Simulation summary

When the rhombohedral Si₂CGe (112̄0) surface (R3m) (3.4-Å-thick slab) is calculated with r2SCAN (remark: doubtful: it includes the strain energy of another functional's geometry), the specific surface energy is 0.56 J/m2.

We ran PBEsol on the L21 ScCu₂In (110) surface (4.5-Å-thick slab) and found that its specific surface energy is 1.48 J/m2.

We ran PBE on the monoclinic YNbO₄ (001) surface (P2₁) (5.3-Å-thick slab) (remark: doubtful: it includes the strain energy of another functional's geometry) and found that its specific surface energy is 1.69 J/m2.

We ran r2SCAN on the (100) surface of GeSiO4 (P-421m) (6.5 Å film) (remark: doubtful: it includes the strain energy of another functional's geometry) and found that its specific surface energy is 1.26 J/m2.

When the (101) surface of CdIn2Se4 (I-42m) (10.6 Å film) is calculated with PBEsol (remark: doubtful: it includes the strain energy of another functional's geometry), the specific surface energy is 0.48 J/m2.

When the (11-20) surface of MnNiSeTe (P3m1) (3.9 Å film) is calculated with PBE (remark: doubtful), the specific surface energy is 0.11 J/m2.

We ran PBE on the orthorhombic Co₂P (001) surface (13.1-Å-thick slab) (remark: doubtful: it includes the strain energy of another functional's geometry) and found that its specific surface energy is 1.95 J/m2.

We ran MACE-MPA-0 (machine-learned potential) on the tetragonal Cd₅S₂Se₂Te (100) surface (I4̄m2) (8.6-Å-thick slab) and found that its specific surface energy is 0.25 J/m2.

When the (10-10) surface of InScO3 (P63/mmc) (9.0 Å film) is calculated with MACE-MPA-0+D3(BJ) (machine-learned potential), the specific surface energy is 1.36 J/m2.

We ran PBEsol on the rhombohedral In₂NP (112̄0) surface (R3m) (7.6-Å-thick slab) and found that its specific surface energy is 0.57 J/m2.

We ran PBE on the fluorite-type CoSi₂ (111) surface (Fm3̄m) (15.3-Å-thick slab) (remark: doubtful: it includes the strain energy of another functional's geometry) and found that its specific surface energy is 1.52 J/m2.

When the hexagonal ordered FeSe₀.₅Te₀.₅ (112̄0) surface (P6̄m2) (8.0-Å-thick slab) is calculated with PBE, the specific surface energy is 0.47 J/m2.